First-principles data

NH2 on bare wurtzite-structured ZnO(10-10), associative (non-dissociative) adsorption at 0.75 nm⁻²
functional: r²SCAN+rVV10
remark: a self-trapped state could be lower; the gap nearly closes, so it's sensitive to the cell and method
shortest N(adsorbate)-Zn(surface) bond length: 2.02 Å
largest-magnitude change in N-H bond length on adsorption (signed): -0.012 Å

NH2/amorphous InGaZnO4 adsorption system with a bare substrate, associative (non-dissociative) adsorption at 0.86 nm⁻²
functional: r²SCAN+rVV10
remark: the gap nearly closes, so it's sensitive to the cell and method; one small patch, and a learned potential made the glass
shortest N(adsorbate)-Zn(surface) bond length: 1.99 Å
largest-magnitude change in N-H bond length on adsorption (signed): -0.011 Å